DFT results

FeNiSe2 in No. 164 was studied in r2SCAN, where its average DOS within approximately ±0.2 eV of the Fermi level equals 0.991 states/eV per atom and its average electron speed at the Fermi level equals 2.583 10⁵ m/s.

The (11-20) surface of Sn2GeSeTe2 in P3m1 (8.7 Å film) was studied in HSE06@PBE, where its theoretical minimum direct band gap equals 1.142 eV.

HfNi4As2 in No. 136 was studied in PBE, where its average DOS within approximately ±0.4 eV of the Fermi level equals 0.721 states/eV per atom.

Within PBEsol, MgZn3Si4O12 in No. 5 is found to have a CBM effective mass of 0.47 m0.

Within PBE, a (0001) slab of Zn (about 7 Å thick) is found to have a lattice constant a of 2.633 Å, a ⟨d_NN⟩ of 2.633 Å and a geometric thickness (center to center of the outermost atoms) of 5.041 Å.

The (110) surface of CoFe in Pm-3m (3.9 Å film) was studied in LDA, where its vacuum work function equals 5.15 eV.

Within PBE, a neutral lithium interstitial in B20 FeSi (32-atom cell, Si-rich) is found to have a formation energy E_f of 3.75 eV.

Within optB88-vdW, Na2AuAs in No. 63 is found to have a theoretical energy band gap of 0.52 eV.